formula	symmetry	system	experimental value	method	result
Ni2RhIr2	C2/m	-	-	r2SCAN+rVV10	formation energy 0.02 eV per atom
AgCd2GaTe4	I-42m	temperature: 300	-	derived from AMSET without the carriers' screening of phonons (r2SCAN's bands fitted to HSE06's, with spin-orbit coupling), and from the phonons' Boltzmann equation (r2SCAN+rVV10)	maximum figure of merit zT under electron doping at 300 K based on the computed lattice thermal conductivity 0.06
CrKr2F10	R-3m	-	-	r2SCANh	calculated energy gap 1.95 eV
Fe4CoGa	P4/mmm	-	-	DFT-r2SCAN	calculated energy gap 0.00 eV
wurtzite GaSb	P63mc	-	GaSb (F-43m): shear modulus 34 GPa (polycrystal, 298 K); GaSb (sphalerite, F-43m): Young's modulus 76 GPa	DFT-r2SCAN	shear modulus G 35 GPa; Young's modulus 85 GPa
LuInN2	P3m1	-	-	DFT-r2SCAN	shear modulus G 59 GPa; Young's modulus 156 GPa
Li2PtIn	F-43m	-	-	r2SCAN, from the optical spectrum	conduction-electron plasma energy 7.21 eV
RaMoO4	P21/c	-	-	r2SCAN+U	mass density 6.67 g cm⁻³; ΔE vs. competing phases 64 meV atom⁻¹
HfNbC2	R-3m	-	-	DFT-r2SCAN	shear modulus G 208 GPa; Young's modulus 501 GPa
Ni6GeO8	Cmmm	-	-	r2SCAN+U+rVV10	V/N 9.5 Å³/atom
A7 phosphorus (0001)	R-3m	-	-	r2SCAN+D4	surface energy per unit area 0.19 J m-2
rutile-type vanadium(II) fluoride	-	-	density 3960 kg/m³ (tetragonal)	r2SCAN+U	mass density 3.94 g cm⁻³; ΔE vs. competing phases -142 meV atom⁻¹